First-principles data

Calculations on a neutral tellurium vacancy (V_Te) in rhombohedral PtTe (space group R-3m) (Pt-rich environment, 28 atoms per supercell) with rev-vdW-DF2 (remark: doubtful) yield a defect formation energy of 1.76 eV. With DFT (PBEsol), we obtain for the (100) face of tetragonal WP (space group I41md) (4.8 Å thick film) an E_surf of 2.63 J/m². With DFT (PBE), we obtain for the (110) face of Nowotny–Juza LiMgAs (6.6 Å thick film) an electron affinity (EA) of 3.34 eV. Calculations on a nanosheet of rhombohedral GeSb2Te4 (space group R3m) (1 ML) with DFT-LDA (remark: doubtful) yield an electron affinity (EA) of 4.91 eV. With vdW-DF2, we obtain for the (100) surface of rutile VO2 (space group P42/mnm) (4.5 Å film) a DOS near EF (about ±0.2 eV) of 0.376 states/eV per atom, a DOS spin polarization near EF of 99.65 % and a maximum local spin moment of 1.033 Bohr magnetons. Calculations on the neutral germanium self-interstitial (Ge_i) in hexagonal Ti5Ge3 (space group P63/mcm) (calculated in a cell of 32 atoms) with DFT (PBE) yield a DOS near EF (about ±0.4 eV) of 0.673 states/eV per atom. With DFT (PBE), we obtain for monoclinic WMoGe2Si2 (space group C2/m) a smallest interatomic separation of 2.643 Å. Calculations on the (001) surface of CdSe (space group Fm-3m) (17.2 Å film) with DFT (PBE) yield a work function φ of 5.09 eV. Calculations on a neutral tellurium vacancy (V_Te) (3-fold site) in a sheet of ordered Bi2Te1.5Se1.5 (calculated in a cell of 20 atoms) with hybrid DFT (HSE06) yield a computed widest DOS gap near the Fermi level EF of 0.811 eV and a computed ε(lowest unoccupied) − ε(highest occupied) of 0.811 eV. Calculations on Cu substituting for Pb in PbSnSSe (space group R3m) (1 in 7) with vdW-DF2 yield a computed widest DOS gap near the Fermi level EF of 0.339 eV and a computed ε(lowest unoccupied) − ε(highest occupied) of 0.000 eV. Calculations on the (010) face of monoclinic GeSi2N4 (space group P21/m) (4.4 Å thick film) with revPBE+D3 (remark: doubtful: it includes the strain energy of another functional's geometry) yield an E_surf of 2.80 J/m². With MS2, we obtain for the (100) surface of LaTe2 (space group Pma2) (6.8 Å film) a work function φ of 4.07 eV. Calculations on a manganese dopant on a lithium site (Mn_Li) in orthorhombic LiSiNO (space group Pca21) (substitution level 1/8) with DFT (PBEsol) yield a total spin magnetic moment of the cell of 4 Bohr magnetons and a maximum local spin moment of 3.721 Bohr magnetons. With AM05, we obtain for a neutral Li interstitial in rock-salt YN (space group Fm-3m) (32-atom cell) (remark: doubtful) a total spin magnetic moment of the cell of 0.002 Bohr magnetons and a maximum local spin moment of 0.000 Bohr magnetons. Calculations on the (11-20) surface of Sn4GeSeTe4 (space group R3m) (6.5 Å film) with DFT (PBEsol) yield an electron affinity (EA) of 4.21 eV. With HSE06@PBE, we obtain for a nanosheet of monoclinic HfPtS2Se2 (space group Pm) (2-layer stack) a computed minimum vertical band gap of 1.216 eV. Calculations on the (11-20) face of wurtzite SnC (7.1 Å slab, dangling bonds saturated with H) with DFT-LDA yield an excess energy per unit surface area vs. the bulk and free H2 molecules of -0.307 J/m². Calculations on a neutral oxygen vacancy (V_O) (next to 1 Ta and 2 Y) in tetragonal YTaO4 (space group I-4m2) (calculated in a cell of 30 atoms) with optB88-vdW yield a computed ε(lowest unoccupied) − ε(highest occupied) of 0.000 eV. With LDA+U, we obtain for a sheet of H2MnO2 a magnetic moment of 1.00 μB per atom. Calculations on the (100) surface of AgCuAl (space group I4mm) (11.0 Å film) with DFT (r2SCAN) yield an E_surf of 1.45 J/m². With DFT (PBE), we obtain for a neutral Al vacancy (next to 2 As and 2 P) in Al3PAs2 (space group Imm2) (30-atom cell, from the pure elements) a defect formation energy of 4.57 eV. With DFT (PBEsol), we obtain for the (110) surface of L10 TiGa (space group P4/mmm) (21.6 Å film) a mean nearest-neighbor separation of 2.768 Å, a film thickness t from the outermost nuclear positions of 19.83 Å and a smallest interatomic separation of 2.733 Å. With PBE+D3(BJ), we obtain for a nanosheet of monoclinic CuClBr (space group Cm) (3-layer stack) an energy of cleavage of 0.28 J/m². With DFT (PBEsol), we obtain for the (11-20) face of rhombohedral B2NP (space group R3m) (7.2 Å thick film) an E_surf of 0.73 J/m². With DFT (PBEsol), we obtain for a (0001)-oriented film of ReFe3 (~10 Å slab cut parallel to {0001} of the hexagonal parent structure, with Os occupying the outermost Fe sites) (remark: doubtful) a computed Eg of 0.00 eV. With HSE06@PBE, we obtain for epsilon-In2S3 a computed Eg of 1.46 eV. Measurements on In2S3 (β, I41/amd) find a band gap of 2.0 eV (direct). With DFT (r2SCAN), we obtain for a sheet of Si2Ge2H (with Cl for the outermost H) an electron affinity (EA) of 5.40 eV. Calculations on neutral aluminum on the antimony site (Al_Sb) (next to 1 Al and 3 In) in trigonal ordered In0.5Al0.5Sb (space group P3m1) (36 atoms per supercell, pure elements as reference) with DFT (PBEsol) (remark: doubtful) yield a defect formation energy of 1.58 eV. With PBE+D3(BJ), we obtain for La substituting for Ba in Ba2SrO3 (space group P-3m1) (12.5% La) (remark: doubtful) a total spin magnetic moment of the cell of 0.001 Bohr magnetons and a maximum local spin moment of 0.000 Bohr magnetons. Calculations on orthorhombic Ge4ZrNbTi2O16 (space group I222) with DFT (r2SCAN) (remark: doubtful: it includes the strain energy of another functional's geometry) yield a formation energy referenced to the C222 phases of Ge2ZrTiO8 and Ge2NbTiO8 of 0.234 meV atom⁻¹. With rSCAN, we obtain for a sheet of VSSe (remark: doubtful) a work function φ of 5.55 eV. With DFT (PBEsol), we obtain for the (100) surface of Ag2InGaSe4 (space group I-4) (9.0 Å film) a VBM depth below vacuum of 5.66 eV.